Calculated properties

* amorphous InGaZnO4 (a-InGaZnO4), O atom (neighbours Ga at 1.78 Å (which has 3 O), Zn at 1.94 Å (5 O), Zn at 2.05 Å (6 O); 2.83 Å from the defect) at an O vacancy (charge +1; the missing O was bonded to 1 In, 1 Ga and 2 Zn; nearest metals Ga at 1.9 Å, Zn at 2.2 Å, Zn at 2.3 Å, In at 2.5 Å and Zn at 3.3 Å): r2SCAN (remark: not checked against measurements; a learned potential made the glass; it may ionize in a larger cell; this form is never the stable one in HSE06) oxygen-17 isotropic hyperfine coupling (HFC) -43.2 MHz, principal value of A(¹⁷O) with the smallest magnitude -33.4 MHz, intermediate-magnitude principal value of the ¹⁷O hyperfine tensor -33.7 MHz, principal ¹⁷O hyperfine coupling constant of largest magnitude -62.3 MHz